Simulation summary

We ran MACE-MPA-0 (machine-learned potential) on GaAlS3 (R-3, #148) and found that its GH is 22.69 GPa, its modulus of elasticity (Hill average) is 62.72 GPa, its elastic modulus C11 is 148.0 GPa, its elastic modulus C12 is 79.77 GPa, its elastic modulus C13 is 48.41 GPa and its elastic modulus C33 is 150.7 GPa.
When AuBiNF (P3m1) is calculated with HSE06, the calculated direct band gap is 1.458 eV.
When PdPtNi2 (Cmmm, #65) is calculated with MACE-MPA-0 (machine-learned potential) (remark: without LO-TO splitting), the highest-frequency Γ mode without LO–TO splitting is 246 cm⁻¹.
When LiIn (Pm-3m, #221) is calculated with LAK, the mean magnitude of the group velocity on the Fermi surface is 13.12 10⁵ m/s.
When Sr3O2Se (I4/mmm, #139) is calculated with MACE-MPA-0 (machine-learned potential), the minimum optical phonon frequency ω_min at the Γ point (imaginary modes negative) is -106.1 cm⁻¹.
We ran PBEsol on TiO2 (Pnma, #62) ((010) plane strained biaxially by +3%) and found that its strain energy is 18.05 meV/atom and its average of the two in-plane principal stresses (tension taken as positive) is 5.891 GPa.
We ran PBEsol on TiVMnFe (P4mm) (at 2.5 GPa) (remark: doubtful: the average over energy may be far from the value at the Fermi level itself, and can even change the other way) and found that its electronic density of states near the Fermi level (within about 0.2 eV) is 0.289 states/eV per atom.
When Hg2AgF3 (P-3m1, #164) is calculated with SevenNet-0 (machine-learned potential), the minimum optical phonon frequency ω_min at the Γ point (imaginary modes negative) is -128.1 cm⁻¹.
We ran PBEsol on NbMoN2 (Pmm2, #25) and found that its V/N is 10.3 Å³/atom.
When CsRbO (F-43m) (-1.5% biaxial strain in the (001) plane) is calculated with PBEsol, the average electron effective mass is 0.33 m_0.
When MgSnZn2O4 (P-42m, #111) (under uniaxial strain of +1.6% in the [001] direction) is calculated with PBE+D3 (remark: doubtful: it includes the strain energy of another functional's geometry), the strain energy is 0.523 meV/atom.
When a two-dimensional crystal of NbW2S5Se (uniaxial strain of -1.5% parallel to the shortest primitive vector) is calculated with PBEsol, the calculated band-gap energy is 0.00 eV.